Y₄O (space group Pm3̄m), neutral point defect v(Y) (12-fold site), supercell size: 35 atoms, chemical potential limit: Y-rich by r2SCAN → formation enthalpy 1.2 eV
CsAgC₂ (space group P4₂/mmc), neutral point defect Oᵢ, 32-site supercell, all Δμ = 0 relative to the elemental phases by SevenNet-0 (machine-learned potential) → formation enthalpy -1.7 eV
La₃Pt₄Ge₂ (space group C2/m), neutral point defect Geᵢ, 27-site supercell, all Δμ = 0 relative to the elemental phases by LDA (remark: doubtful: it includes the strain energy of another functional's geometry) → formation enthalpy -0.4 eV
La3Ni8Sn (space group Cm), neutral Ni vacancy (site 4 of 4), 36-atom cell, from the pure elements by HSE06 (remark: doubtful: it includes the strain energy of another functional's geometry) → formation enthalpy 1.0 eV